Computed values

4H-carborundum, Mg_Si–Mg_Si, 4H polytype, charge -1, spin 3/2, on the hexagonal site of Si and the quasi-cubic site of Si, about C1 symmetry, nucleus: C with 3 Si at 1.82 to 1.84 Å and 1 Mg at 2.10 Å, 3.21 Å from the atom with the most spin by r²SCAN on HSE06 geometries => Voronoi atomic spin population ρ 0.183 electrons
HfO2 in Pca21, La on Hf's site next to interstitial H, charge +1, spin 1/2, about C1 symmetry, nucleus: Hf with 7 O at 2.02 to 2.26 Å, 4.02 Å from the atom with the most spin by r²SCAN on HSE06 geometries (remark: a lower, rearranged state exists; the electron may be partly the host's own) => Voronoi atomic spin population ρ 0.006 electrons